Computed values

BaCaNb2O6 (P4mm), Ca-site Sr, 1 in 4 | DFT (PBE) | substitution energy -0.42 eV